* Σ15 (5-12)[11-2] symmetric tilt grain boundary in bcc W: r2SCAN (remark: not checked against measurements) work of separation relative to the crystal's relaxed free surfaces 5.22 J/m², bulk work of separation W_sep for the same planes as the GB 8.04 J/m²
* Σ5(430)/(100)[001] asymmetric tilt GB in fcc Al: r2SCAN (remark: not checked against measurements) work of separation relative to the crystal's relaxed free surfaces 1.54 J/m², bulk work of separation W_sep for the same planes as the GB 2.22 J/m²
* (30-35) twin boundary of WC-structured MoP: r2SCAN (remark: not checked against measurements) work of separation relative to the crystal's relaxed free surfaces 3.43 J/m², bulk work of separation W_sep for the same planes as the GB 4.89 J/m²
* the Σ41 (540)[001] symmetric tilt grain boundary in fcc Ag: r2SCAN (remark: not checked against measurements; a lower structure may exist; may depend on the cell's size) work of separation relative to the crystal's relaxed free surfaces 1.84 J/m²
* Σ33 (225)[1-10] symmetric tilt grain boundary in rock-salt MgO: r2SCAN (remark: not checked against measurements) work of separation relative to the crystal's relaxed free surfaces 4.27 J/m², bulk work of separation W_sep for the same planes as the GB 6.86 J/m²
* Σ5 (430)/(100)[001] asymmetric tilt grain boundary in bcc Ta: r2SCAN (remark: not checked against measurements) work of separation relative to the crystal's relaxed free surfaces 3.74 J/m², bulk work of separation W_sep for the same planes as the GB 5.34 J/m²
* the Σ29 (730)[001] symmetric tilt grain boundary in bcc Fe: r2SCAN (remark: not checked against measurements; r2SCAN probably overstates its magnetism) work of separation relative to the crystal's relaxed free surfaces 3.48 J/m²